Relaxed structures from a DFT study of the aqueous cleavage of the Ti-N bond of Ti(OH)3-NH2 (a cluster model of the oxidised surface of a nitride of Ti) by HF with H3O⁺; 3 further explicit waters, its parts already together

They can include metastable forms and fragments. Learned potentials proposed many of the starting structures.

An intermediate (1 F, 15 H, 1 N, 7 O and 1 Ti atoms, charge +1, singlet), relaxed in B3LYP-D4 in a continuum of water:
25
pbc="F F F"
O 1.745 -1.479 -1.749
Ti 1.505 -0.269 -0.663
O -0.254 0.7 -1.339
O 2.55 1.156 -1.256
N 2.97 -0.919 0.817
F 1.163 1.341 1.243
O -1.077 1.958 1.822
O -2.671 -0.448 -1.615
O 0.125 -1.279 0.647
O -2.321 -0.298 1.088
H 0.192 1.625 1.482
H -1.379 2.715 1.294
H 3.091 1.057 -2.054
H 2.776 -1.86 1.172
H 3.92 -0.934 0.435
H 2.981 -0.29 1.626
H -1.65 1.19 1.557
H -0.135 1.335 -2.062
H -1.121 0.239 -1.494
H -3.32 0.081 -2.106
H -2.709 -1.336 -2.009
H 0.017 -2.227 0.472
H -0.783 -0.93 0.869
H -2.953 -0.762 1.659
H -2.662 -0.365 0.165

The products' complex (1 F, 15 H, 1 N, 7 O and 1 Ti atoms, charge +1, singlet), relaxed in B3LYP-D4 in a continuum of water:
25
pbc="F F F"
O -1.551 1.256 -2.415
Ti -1.376 0.336 -0.839
O -0.618 1.681 0.196
O 0.169 -0.654 -1.218
N 2.664 0.167 -0.366
F -3.166 0.503 -0.387
O 0.857 -1.334 2.25
O -2.358 -1.595 -1.847
O -1.453 -0.985 0.955
O 1.439 1.313 1.91
H -0.831 1.308 -3.064
H 1.743 -0.169 -0.753
H 0.171 -1.616 -1.343
H 2.467 0.684 0.515
H 3.127 0.785 -1.04
H 3.274 -0.634 -0.17
H 0.751 -1.622 3.17
H 0.642 1.551 1.369
H -0.673 2.602 -0.106
H -1.951 -1.853 -2.69
H -3.296 -1.452 -2.051
H -0.608 -1.153 1.461
H -2.13 -0.756 1.61
H 1.568 2.027 2.552
H 1.139 -0.389 2.3
